Computed values

ZrPt$_{4}$Au$_{4}$ (I4/mmm, tetragonal) | WC | density of states within about 0.2 eV of the Fermi level: 0.281 states/eV per atom
InAl2B2Sb4P (Imm2), on the lattice of InAl2B2Sb4As | DFT-r2SCAN | mean distance to the nearest neighbour: 2.356 Å | mean distance from the P site to its 4 nearest neighbours: 2.461 Å
HfO2 (Pbcn), +1.5% uniaxial strain along [001], other dimensions held | DFT-r2SCAN | uniaxial stress, positive in tension: 4.911 GPa
V$_{3}$RhPt$_{4}$ (Amm2, orthorhombic), at 12 GPa | DFT-r2SCAN | volume: 13.6 Å³ per atom
W5Mo3 (P4/mmm) | DFT-PBEsol | calculated band gap: 0.00 eV
Zr$_{3}$W$_{3}$Ir$_{2}$ (Pmm2, orthorhombic) | DFT-r2SCAN | volume: 17.3 Å³ per atom
Ir$_{4}$Au$_{5}$Ni (P4/mmm, tetragonal) | SevenNet-0 (machine-learned potential) | volume: 15.7 Å³ per atom
Co$_{2}$NiPd (P2$_{1}$/m, monoclinic) | HSE12s (remark: doubtful: the run may have ended in a false, metastable or unconverged electronic or spin state) | density of states within about 0.2 eV of the Fermi level: 0.257 states/eV per atom | spin polarisation near the Fermi level: -25.79 % | largest spin moment on one atom: 2.303 μB
BaFe2Si (P63/mmc) | MACE-MPA-0 (machine-learned potential) | shear modulus (Hill average): 34.70 GPa | Young's modulus (Hill average): 89.83 GPa | elastic constant C11: 182.5 GPa | elastic constant C12: 78.75 GPa | elastic constant C13: 23.44 GPa | elastic constant C33: 95.60 GPa
TaSn$_{3}$S$_{2}$Se$_{6}$ (P3m1, trigonal) | DFT-r2SCAN | density of states within about 0.4 eV of the Fermi level: 0.210 states/eV per atom
NbMo2S3Se3 (P3m1), -1% uniaxial strain along [1-100] | r2SCAN-L | density of states within about 0.2 eV of the Fermi level: 0.320 states/eV per atom
CaIn$_{2}$Po$_{4}$ (I422, tetragonal) | DFT-PBEsol | formation energy: -0.44 eV per atom
Zn$_{3}$Se$_{2}$Te (I-4m2, tetragonal), +1% uniaxial strain along [100] | PBE0-1/3 | calculated smallest direct gap: 3.168 eV | median energy of the optical transitions: 7.199 eV
SmNi2Sb2 (No. 139) | DFT-PBEsol (remark: not the ground state) | density: 8.602 g/cm³ | mean distance to the nearest neighbour: 2.654 Å | lattice constant a: 4.315 Å | lattice constant c: 10.60 Å | mean distance from the Sm site to its 18 nearest neighbours: 3.447 Å
C$_{5}$H$_{5}$NO (P4$_{1}$2$_{1}$2, tetragonal), at 4 GPa | MS1 | hole mass (harmonic mean over directions): 2.793 m_e
HgBrI (Cmc2$_{1}$, orthorhombic), at 2 GPa | MACE-MPA-0+D3(BJ) (machine-learned potential) (remark: doubtful) | volume: 30.0 Å³ per atom
La$_{2}$Ru$_{3}$Pd$_{4}$ (Fmmm, orthorhombic) | DFT-r2SCAN | density of states within about 0.2 eV of the Fermi level: 0.719 states/eV per atom
Ge$_{2}$Sn$_{2}$STe$_{3}$ (P4mm, tetragonal) | PET-OMat-S (machine-learned potential) | lowest optical phonon at the zone centre (negative if imaginary): -88.95 cm⁻¹
La4Tl2O (I4/mmm) | DFT-r2SCAN | formation energy: -1.21 eV per atom
Cu$_{3}$Ni (P4/mmm, tetragonal) | AM05 | density of states within about 0.2 eV of the Fermi level: 0.578 states/eV per atom | mean Fermi velocity: 4.843 10⁵ m/s
CsY2TlTe4 (P-6m2) | DFT-HSE06 | mean electron effective mass: 0.52 electron masses
Sc4CdCu2Zn (R-3m), -0.75% biaxial strain in the (0001) plane | DFT (LDA) | density of states within about 0.2 eV of the Fermi level: 0.946 states/eV per atom
SOBr$_{2}$ (P2$_{1}$/m, monoclinic) | r2SCAN+D3(BJ) | lattice constant a: 4.218 Å | lattice constant b: 11.63 Å | lattice constant c: 4.351 Å | density: 3.249 g/cm³ | mean distance to the nearest neighbour: 1.869 Å | β of the conventional cell: 95.48 °
hexagonal PtSn, +1.2% shear strain between [11-20] and [1-100] | DFT-HSE06 | density of states within about 0.2 eV of the Fermi level: 0.294 states/eV per atom | mean Fermi velocity: 12.40 10⁵ m/s